Calculated properties

We ran optB88-vdW//rev-vdW-DF2 on the elementary step cyclo[CH2CH2CH2CHCH]* → cyclo[CH2CH2CHCHCH]* + H* on the Ir(100) surface (remark: not checked against measurements) and found that its ΔE_rxn (species adsorbed separately) is -0.39 eV.
We ran rev-vdW-DF2//r2SCAN+rVV10 on the ligand transfer O* + SO2Cl2 → O-SO2Cl* + Cl*, which hands Cl to a top Y atom (originally bonded to 5 O) on adsorbate-free Y2O3(111) (bixbyite) (1.94 nm² surface cell) (remark: not checked against measurements; the ligand ends on another atom) and found that its reaction energy ΔE = E(product) − E(separated reactants), most favorable site found is -3.98 eV.